First-principles data

[r²SCAN] Al2PdY [Cmcm]: states at the Fermi level per eV per atom of its element (Y 4d) = 0.74, states at the Fermi level per eV per atom of its element (Pd 4d) = 0.12, states at the Fermi level per eV per atom of its element (Al 3p) = 0.31